Computed values

When the etch step (*N)2(*NH)SiF + HF(g) + NH3(g) → (*N)(*NH)SiF2 + *NH + NH3(g) (HF breaking the Si-N back bond (to *N), with NH3 as the proton's relay) on β-Si3N4(0001) with surface group densities of 6.0 nm⁻² for OH and 6.0 nm⁻² for NH (1.50 nm² cell) is calculated with RPBE//r2SCAN+rVV10 (remark: not checked against measurements; a better way to the gas may need less; the surface is metastable, as it has a lower form), the energy required to desorb the volatile reaction product is 0.15 eV. When dicarbonyl(cyclopentadienyl)(ethyl)ruthenium adsorbed on amorphous SiO2 surface with an OH density of 4.1 nm⁻² (1.45 nm² cell) is calculated with optB88-vdW//r2SCAN+rVV10 (remark: not checked against measurements; one patch of a glass that a learned potential made; the slab has a lower form), the molecular adsorption energy, E(surface + molecule) − E(surface) − E(molecule) is -1.32 eV. We ran transition-state theory on HSE06-D3(BJ)//r2SCAN+rVV10 on the reaction OH* + aniline → NHPh* + H2O on hydroxylated (0001) face of hexagonal La2O3 at an areal OH density of 10.0 nm⁻² (1.20 nm² cell, gas at 10 Pa) (remark: r2SCAN+rVV10 missed its lab check on sticking probabilities; includes a rearrangement of the surface; the slab has a lower form; the surface has many forms, and lower ones may exist) and found that its Arrhenius parameter Ea for the rate constant from the adsorbed state at 250 °C is 0.25 eV and its log10 of the rate constant from the adsorbed state in s⁻¹ at 250 °C is 10.2. When the band of the Hf-F stretch of F bonded to two Hf (mixed with the skeletal bend at Hf bonded to four F and three O; 2 modes per cell) on amorphous HfO2 with 6.7 F per nm² (1.2 nm² cell) is calculated with r2SCAN+rVV10 (remark: one small patch, and a learned potential made the glass), the mean internuclear distance r of the bonds taking part in the stretch is 2.067 angstrom and the bond-parallel Cartesian force constant k∥ between the two bonded atoms is 9.4 eV/Å². When an adatom of O on free-standing monolayer SnS (puckered) is calculated with HSE06 (remark: such sites, shapes and spins missed their lab check), the total spin magnetization for charge state -1 is 1 μB, the nearest-neighbor distance of the O atom (to Sn) in the -1 charge state is 1.97 angstrom, the height of the O atom above the outermost atomic plane (q = -1) is 1.42 angstrom, the Bader charge on O (q = -1) is -1.27 e, the total spin magnetization for charge state -2 is 0.0 μB and the nearest-neighbor distance of the O atom (to Sn) in the -2 charge state is 1.99 angstrom. As measured, Rh (fcc, Fm-3m) has a work function of 4.8 eV (photoelectric). When the (331) surface of Rh (space group Fm-3m) (unreconstructed, vicinal to (111)) is calculated with RPBE on rescaled PBEsol geometries (remark: not checked against measurements), the work function is 4.58 eV. When the Sc adatom on Sc/Si-terminated CrB-type ScSi(010) (ideal cut, lowest-energy termination) is calculated with PBEsol + transition-state theory with r2SCAN vibrations (remark: the same calculation in r2SCAN missed its lab check on pure metals' adatoms; uses lower magnetic states in which it wasn't relaxed), the log10 of the single-defect diffusivity in the [001] direction in cm² s⁻¹ at 300 °C is -4.7, the base-10 logarithm of the surface mass-transport coefficient δD in cm³ s⁻¹ in the [001] direction at 100 °C, stoichiometric material is -51.5, the base-10 logarithm of the surface mass-transport coefficient δD in cm³ s⁻¹ in the [001] direction at 300 °C, stoichiometric material is -36.7 and the base-10 logarithm of the surface mass-transport coefficient δD in cm³ s⁻¹ in the [001] direction at 400 °C, stoichiometric material is -32.6. We ran r2SCAN+SOC on La3Pt2 (space group R-3) (r2SCAN structure) and found that its mean Fermi velocity vF is 1.70 ×10⁵ m/s.